According to r2SCAN, ScHf₂Fe (Cmcm, No. 63) has an elastic constant (C44) of 12.3 GPa, an elastic constant (C55) of 51.8 GPa and an elastic constant (C66) of 49.9 GPa. According to r2SCAN, Y3CrB7 (Cmcm) has a bulk modulus of 165 GPa. At the r2SCAN level, NbWIr₆ (P4/mmm, No. 123) shows a states at Fermi level with spin-orbit coupling of 0.40 per eV per atom and a cohesive energy with spin-orbit coupling of 7.02 eV/atom. At the r2SCAN level, HfFe₃Si₂ (C2/m, No. 12) shows a largest spin moment within a sphere of 2.54 μB.